r2SCAN+rVV10 predicts that a 2D sheet of GeSb₂Te₄ in R3m, #160 (2 layers) (remark: doubtful) has an E_vac − E_CBM of 4.15 eV.

PBE+D3(BJ) predicts that the (010) face of InGa₂N₃ (indium gallium nitride) in Cm, #8 (15.0 Å film) has an E_vac − E_CBM of 4.35 eV.

PBEsol predicts that the (110) face of Cs₃BrI₂ in P4/mmm, #123 (12.5 Å film) has an E_vac − E_CBM of 1.44 eV.

PBE predicts that the (110) face of ordered Hf₀.₅Ti₀.₅O₂ in I4₁/amd, #141 (9.6 Å film) has an E_vac − E_CBM of 4.37 eV.

PBEsol+D3(BJ) predicts that the (10-10) face of Mg₆S₃Te₂Se in P31m, #157 (6.4 Å film) has an E_vac − E_CBM of 3.29 eV.

PBEsol gives a (110) slab of GaSb (gallium antimonide) (about 9 Å thick) an E_vac − E_CBM of 3.89 eV.

PBEsol predicts that the (11-20) face of In₃Al₂PAs₄ in R3m, #160 (4.2 Å film) has an E_vac − E_CBM of 3.51 eV.

HSE06 predicts that a sheet of HfSSe in P3m1 (3 layers) (remark: doubtful) has an E_vac − E_CBM of 4.84 eV.

PBE+D3(BJ) predicts that a 2D sheet of Bi₂Sb₂TeSe₅ (remark: doubtful) has an E_vac − E_CBM of 5.19 eV.

PBE predicts that the (110) face of ZrSiO₄ in F-43m, #216 (11.7 Å film) has an E_vac − E_CBM of 4.35 eV.

PBE gives the (110) surface of tetragonal SiS2 in I-42d (6.0 Å film) an E_vac − E_CBM of 4.49 eV.

rSCAN gives a 2D sheet of GeAsSe an E_vac − E_CBM of 3.91 eV.

HSE06 predicts that the (010) surface of KNO3 phase IV in Pnma (10.6 Å film) has an E_vac − E_CBM of 3.07 eV.

PBE gives a 2D sheet of ZrSn₂Se₆ (zirconium tin selenide) in C2/m, #12 (2 layers) an E_vac − E_CBM of 5.54 eV.

PBEsol predicts that the (11-20) surface of InGaAlP3 in P3m1 (7.9 Å film) has an E_vac − E_CBM of 4.20 eV.

rev-vdW-DF2 predicts that a 2D sheet of r-BN (1 layer) has an E_vac − E_CBM of 1.68 eV. As measured, BN (cubic, F-43m) has an electron affinity of -0.3 eV.

PBE predicts that the (0001) surface of Li3Bi in P63/mmc (12.8 Å film) has an E_vac − E_CBM of 2.27 eV.

PBEsol gives the (11-20) face of SnSi₂ (tin silicide) in P3m1, #156 (6.2 Å film, hydrogen-capped) an E_vac − E_CBM of 3.37 eV.

PBEsol predicts that a substitutional N impurity at the S site in a sheet of WS₂ (tungsten sulfide) (1 in 24) has an E_vac − E_CBM of 5.40 eV.

PBE predicts that a 2D sheet of CdMnBr₃Cl has an E_vac − E_CBM of 4.24 eV.

PBE0@PBE predicts that the (110) face of HfSnS₄ (hafnium tin sulfide) in Imma, #74 (10.3 Å film) has an E_vac − E_CBM of 4.52 eV.

PBEsol+D3 gives the (11-20) face of MgZn₃S₂Se₂ in P3m1, #156 (6.0 Å film) an E_vac − E_CBM of 3.20 eV.

PBEsol predicts that the (001) face of CuP₂ (copper phosphide) in P2₁/c, #14 (13.9 Å film) has an E_vac − E_CBM of 5.18 eV.

PBEsol+D3(BJ) predicts that the (100) surface of SnSiO4 in Pmn21 (5.9 Å film) has an E_vac − E_CBM of 6.13 eV.